Simulation summary

amorphous 1:4:1 indium-gallium-zinc oxide, O atom (bonded to 1 In and 2 Ga; 3.84 Å from the defect) at an O vacancy (charge 0; the missing O was bonded to 1 In and 3 Ga; nearest metals Ga at 1.5 Å, Ga at 2.0 Å, Ga at 2.4 Å, In at 2.5 Å and Ga at 3.2 Å); HSE06 on r2SCAN geometries (remark: such values missed their lab check; a learned potential made the glass); ¹⁷O quadrupolar coupling constant C_Q 4.25 MHz